DFT (r2SCAN) run on (401̄) Fe₈Ga surface (#12) finished: γ_surf = 2.3 J m-2
hybrid DFT (HSE06) run on RbAlTe₂ (#140) finished: calculated band gap = 2.6 eV
the study of adsorption in HSE06 (starting from r²SCAN's structures) run on Ti3C2N (P-3m1), (10-14) surface finished: energy of hydrogen adsorption with the Heyd–Scuseria–Ernzerhof (HSE06) functional = -0.46 eV, energy of chlorine adsorption with the Heyd–Scuseria–Ernzerhof (HSE06) functional = -1.28 eV, E_ads(H) − E_ads(Cl) (HSE06) = 0.82 eV
DFT (r2SCAN) run on beta-CuI (#164) finished: ΔH_f = -0.2 eV atom⁻¹; vs measured: CuI (F-43m): formation enthalpy -67.8 kJ/mol, or -0.351 eV/atom (298.15 K)